DFT results

| formula | space group | method | result |
|---|---|---|---|
| dicalcium aluminate | Fmmm | r²SCAN | mean Ca Bader volume 11.0 Å³; mean Al Bader volume 3.5 Å³; mean O Bader volume 14.6 Å³ |
| LaY2Te3 | Immm | r²SCAN+rVV10 | interband imaginary permittivity ε″ at 3 eV 2.0; interband imaginary permittivity ε″ at 5 eV 9.4 |
| Ba5Au6 | Cmmm | r²SCAN | interband imaginary permittivity ε″ at 0.5 eV 31; interband imaginary permittivity ε″ at 0.75 eV 18; interband imaginary permittivity ε″ at 1 eV 16; interband imaginary permittivity ε″ at 1.25 eV 15; interband imaginary permittivity ε″ at 1.5 eV 18; interband imaginary permittivity ε″ at 2 eV 8.0 |
| YAg3Al2 | Cmmm | r²SCAN | real part of the relative permittivity at 633 nm -0.78; optical dielectric constant (imaginary part, 633 nm) 13 |